DFT results

optB88-vdW//r2SCAN+rVV10 run on bare Cu(111) surface, reaction [C6H5S]* + HfCp(NMe2)3 → NMe2* + [C6H5S]Hf(C5H5)(NMe2)2 (HfCp(NMe2)3 = (cyclopentadienyl)tris(dimethylamido)hafnium) at a full inhibitor layer of benzenethiol (bound by PhSH → C6H5S* + ½ H2; 5.4 per nm²), surface cell area 1.48 nm² (remark: not checked against measurements; a surface atom is drawn up, over an unknown barrier; an inhibitor lifts off the surface, over an unknown barrier; from a constrained structure, not a true saddle) finished: energy of the transition state with respect to the separated reactants = 0.55 eV, Ea from the adsorbed state = 1.44 eV
DFT-r2SCAN run on a-InGaZnO₄ (cooling rate 3 K/ps), O atom (bonded to 1 In, 1 Ga and 2 Zn at 1.81 to 2.19 Å), melt-quench model no. 8, without defects (remark: such values missed their lab check; a learned potential made the glass; the sign means little, as η is near 1) finished: C_Q (e²qQ/h) of ¹⁷O = 2.66 MHz, quadrupole asymmetry parameter η = 0.99
HISS run on oxygen vacancy near the a-HfO₂/a-InGaZnO₄ interface, site in the amorphous InGaZnO₄ film, 2.4 Å off interface 1, bonds to 1 gallium, 2 indium and 1 zinc (remark: one site in one model; includes a wider rearrangement of the stack; not converged with the cell's size; a lower structure may be missing; the same calculation in HSE06 missed its lab check) finished: effective correlation energy U for defect charge q = +1 = -1.67 eV
r2SCAN-D4//ωB97X-D3(BJ) run on reactant complex of the gas-phase oxidative addition Rh(acac)(CO) + SiH2Cl2 → Rh(SiH2Cl)(acac)Cl(CO), singlet; acac: acetylacetonate (remark: not checked against measurements) finished: enthalpy relative to the separated reactants at 298 K = -85.1 kJ mol⁻¹
ωB97M-V/C-PCM//B3LYP-D4 run on aqueous Si-O scission with H₂O₂ as the etching species (no O-O cleavage, Si(OH)₂F-OSi(OH)₃ cluster for SiO₂), 3 additional explicit water molecules, 1 M etchant, associative mechanism (remark: this method missed its lab check) finished: free energy of the pre-reaction complex with respect to the isolated reactants at 25 °C = 10.9 kJ mol⁻¹, ΔG_TS1 referenced to the separate reactants (Si–O bond making and H transfer, T = 25 °C) = 51.7 kJ mol⁻¹, relative Gibbs energy of intermediate 1 (adduct, 25 °C, separated reactants = 0) = 52.3 kJ mol⁻¹, ΔG(separated reactants → TS2) at 25 °C (H transfer) = 72.2 kJ mol⁻¹, Gibbs free energy of the second intermediate (adduct) relative to the separated reactants at 25 °C = 69.1 kJ mol⁻¹, Gibbs free energy of TS3 (Si-O bond cleavage) relative to the separated reactants at 25 °C = 73.6 kJ mol⁻¹
PBEsol (partly with r2SCAN force constants) + T-matrix and Boltzmann transport run on rock-salt MgO, Br dopant on an O site, charge state +1, free-carrier scattering neglected (remark: the same calculation in r2SCAN missed its lab check on dopants that give free carriers; the defect's scattering is probably a little low) finished: defect concentration for a 10% reduction in lattice thermal conductivity at 300 K = 1.9e+19 cm^-3, defect concentration for a 50% reduction in lattice thermal conductivity at 300 K = 3.1e+20 cm^-3
DFT-r2SCAN run on Si₂CN₄ in Aea2, P dopant on a N site, 8b site, CN = 1 (C), d_avg = 1.21 Å (remark: this charge state isn't settled) finished: Bader charge on P for defect charge state q = -2 = -0.40 e
DFT-r2SCAN run on amorphous In-Ga-Zn-O (In:Ga:Zn = 1:3:2), Zn atom (bonded to 4 O; 2.66 Å from the defect) at interstitial H (charge +1; as a hydroxyl; nearest metals Ga at 2.3 Å, Zn at 2.7 Å, In at 2.7 Å, Ga at 2.9 Å and In at 2.9 Å) (remark: not checked against measurements; a learned potential made the glass; without the cell's charged background, about 0.2 eV higher per unit of positive charge; with the core hole its sign may differ) finished: initial-state Zn 1s core-level shift (CLS) from the mean Zn binding energy in the defect-free film = 0.15 eV, Zn 1s binding energy shift without final-state effects, relative to the same atom in the absence of the defect = 0.21 eV
r2SCAN-D4//ωB97X-D3(BJ) run on gaseous AlH2(NHMe), name: dihydrido(methylamido)aluminium (remark: not checked against measurements; the ion is at best metastable) finished: adiabatic electron affinity = 0.04 eV, anion VDE = 0.63 eV
LC-ωPBE-D3(BJ)/SMD//B3LYP-D4 run on hydrolytic cleavage of the silicon–oxygen bond of the SiO₂ model compound Si(OH)₃-OSiH₃ facilitated by aqueous HF, 3 additional explicit water molecules, 1 M etchant, associative mechanism (remark: this method missed its lab check; the change with temperature is unreliable) finished: decadic logarithm of the Eyring–Polanyi rate per bond in s⁻¹ at 80 °C with etchant at 1 mol dm⁻³ = -2.0
HSE06 on r2SCAN geometries run on amorphous In-Ga-Zn-O (In:Ga:Zn = 3:1:2), O atom (bonded to 3 In and 1 Zn at 1.99 to 2.18 Å), melt-quench model no. 5, without defects (remark: such values missed their lab check; a learned potential made the glass; the sign means little, as η is near 1) finished: C_Q (e²qQ/h) of ¹⁷O = -1.51 MHz
r2SCAN+rVV10 run on tetragonal (P42/nmc) phase of HfO₂ doped with Nd on 12.5% of cation sites, with 3.12% of the O sites vacant for charge compensation, stress-free, Hf₂₈Nd₄O₆₂ SQS supercell, one configuration (remark: not checked against measurements; the tetragonal cell is distorted, and is tetragonal only on average) finished: shortest cell edge in the pseudocubic setting = 5.112 Å, second-longest pseudocubic lattice parameter = 5.120 Å, max(apc, bpc, cpc) = 5.171 Å
optB88-vdW on rev-vdW-DF2 geometries run on bare TiN(100), ordered monolayer of the thiol C6H6S (R-SH → RS* + ½ H2, R = phenyl) (remark: not checked against measurements; a small difference, which magnifies errors) finished: reaction energy ΔEr per molecule inserted into the monolayer (from 3.20 to 3.74 molecules/nm², negative if downhill) = -1.3 eV, reaction energy ΔEr per molecule inserted into the monolayer (from 3.74 to 4.48 molecules/nm², negative if downhill) = -0.6 eV
r2SCAN+rVV10 run on a-Al₂O₃ (7.2 OH/nm²), reaction [C6H13S]* + Mo(CO)6 → [C6H13S]Mo(CO)5* + CO at a full inhibitor layer of hexanethiol (bound by HexSH + OH* → C6H13S* + H2O; 4.5 per nm²), less one molecule per cell,, surface cell area 1.11 nm² (remark: one patch of a glass that a learned potential made; the slab has a lower form) finished: reacting Mo-S distance at the transition state = 3.30 Å, reacting Mo-C distance at the transition state = 2.80 Å
PBE0-D3(BJ)//ωB97X-D3(BJ) run on dissociative (e,2e) reaction of gas-phase GeHBr₃ leading to neutral GeBr₃ and the H⁺ ion (remark: not checked against measurements) finished: thermochemical threshold at 0 K = 16.63 eV
DFT-PBEsol run on β-Si₃N₄(0001) with 6.0 NH₂/nm² and 6.0 NH/nm², band of the antisymmetric deformation of CH3 bonded to N (8 modes per cell) at the reacting site after the step N-H* + HfCp(NMe2)3 → N-Hf(C5H5)(NMe2)2* + HNMe2, 1.5 nm² surface cell (remark: such values missed their lab check in r2SCAN+rVV10; the product may have lower forms) finished: intensity-weighted centroid of the harmonic frequencies = 1411 cm⁻¹